Within r²SCAN, Cr3ZnB [I4/mmm, tetragonal] is found to have an E_f of 0.18 eV per atom. Within r2SCAN+U+rVV10, CuNi9O10 [P-1, triclinic] is found to have a maximum atomic magnetic moment μ_max of 1.65 Bohr magnetons and a magnetic polarization J of 0.06 T. Within r²SCAN, Nb4B [Pmmn, orthorhombic] is found to have a volume per atom of 15.4 Å³/atom. Within r²SCAN, a (0 0 1) slab of SmMoMnGe2 [P4/nmm, tetragonal] is found to have a specific surface energy of 1.35 J/m2. Mo3Si (trimolybdenum silicide) [I4/mcm, tetragonal] was studied in r²SCAN, where its magnetization M equals 0.00 μB per atom. Ni4Sb3Te2 [P63/mmc] was studied in r²SCAN, where its volume per atom equals 19.7 Å³/atom. Within r2SCAN+U+rVV10, a (01-12) slab of Cs4MnCl6 [R-3c, rhombohedral] is found to have a specific surface energy of 0.30 J/m2. CoHfS3 [P2_1/m, monoclinic] was studied in r2SCAN+rVV10, where its magnetization M equals 0.00 μB per atom. Within r²SCAN, Mn4GaGe [P-6m2, hexagonal] is found to have a magnetization M of 0.00 μB per atom. In2Se3 (diindium triselenide) [Fddd, orthorhombic] was studied in r2SCAN+rVV10, where its crystal density equals 5.99 g cm⁻³ and its atomization energy per atom equals 3.33 eV per atom. In the lab, In2Se3 (phase not stated) shows a density of 5.67 g/cm³ (300 K) and a cohesive energy of 3.05 eV per atom (heats of formation). Within r2SCAN+U+rVV10, CaCu3O4 [Cmmm, orthorhombic] is found to have a volume per atom of 11.8 Å³/atom. Within r²SCAN, SrCuS2O6 [P-1] is found to have a crystal density of 3.78 g cm⁻³, an E_compound − E_competing phases of 50 meV per atom and an atomization energy per atom of 4.66 eV per atom. rhombohedral BFO was studied in r2SCAN+U+rVV10, where its maximum atomic magnetic moment μ_max equals 3.89 Bohr magnetons, its magnetic polarization J equals 0.00 T and its ferromagnetic stabilization energy relative to the lowest competing magnetic order equals -218 meV per magnetic atom. Measurements on it find an ordered moment of 3.8 μB (for Fe, approximate). Measurements on BiFeO3 (R3c) find a saturation magnetisation of 0.0146 T (nanostructure, 300 K, weak ferromagnetism, nanocrystalline film, from hysteresis loop). NaMoRe2O6 [P-1, triclinic] was studied in r²SCAN, where its E_f equals -1.66 eV per atom. cubic barium difluoride [Fm-3m, cubic] (partner: Ag(111), face: (1 1 1)) was studied in r²SCAN, where its r²SCAN adhesion energy per unit area on silver (111) equals 0.17 J/m2, its adhesion-to-cohesion ratio for contact with silver (111) at the r²SCAN level equals 0.10 and its γ_int with Ag(111) (r2SCAN) equals 1.08 J/m2. LiAlB4C4 [P6_3mc, hexagonal] was studied in r²SCAN, where its incompressibility equals 162 GPa. Within r2SCAN+rVV10, InSnSiN3 [Cc] is found to have a computed E_gap of 1.28 eV. Within r²SCAN, MoRe2Os5C2 [P-6m2, hexagonal] is found to have an E_f of -0.03 eV per atom. TiTaO4 [I4_1/a, tetragonal] was studied in r2SCAN+U, where its incompressibility equals 226 GPa. LiSr8Ti4Os3O24 [Pm-3m, cubic] was studied in r2SCAN+U (remark: the magnetic order is undecided), where its maximum atomic magnetic moment μ_max equals 1.18 Bohr magnetons, its magnetic polarization J equals 0.07 T, its spin polarization ratio at the Fermi energy (absolute value) equals 29 % and its ferromagnetic stabilization energy relative to the lowest competing magnetic order equals -66 meV per magnetic atom. Within r2SCAN+rVV10, Pb2TiO6 [P2/c, monoclinic] is found to have an E_f of -1.76 eV per atom. Within r²SCAN, YCo2GaO5 [P6_3/mmc, hexagonal] is found to have an incompressibility of 161 GPa. Within r²SCAN, SrCaThPo4 [P2/m, monoclinic] is found to have a computed E_gap of 1.63 eV. Within r2SCAN+U, BaNi2SiO6 [P2/c] is found to have a crystal density of 4.99 g cm⁻³, an E_compound − E_competing phases of 46 meV per atom and a total DOS at the Fermi energy of 0.04 per eV per atom.